vdW-DF2 predicts that MoCl5 adsorbed on bare TiN(100) (coverage 0.86 per nm², intact) has a shortest bond from adsorbate Cl to surface Ti of 2.48 Å.
optB88-vdW predicts that atomic Cl adsorbed on bare C54-TiSi2(001) (coverage 0.64 per nm²) (remark: the clean slab may have lower forms; the thin slab distorts; the surface is metastable, as it has a lower form; a bond of the surface opens) has a shortest bond from adsorbate Cl to surface Ti of 2.48 Å.
r²SCAN+rVV10 predicts that HfCl4 adsorption on fluorinated rutile-phase TiO2(110) (5.2 F_t and 5.2 F_br per nm²) (coverage 0.87 per nm², intact) (remark: the surface is metastable, as it has a lower form) has a shortest bond from adsorbate Cl to surface Ti of 2.48 Å, a shortest bond from adsorbate Hf to surface F of 2.19 Å and a largest change in Hf-Cl bond length on adsorption of 0.318 Å.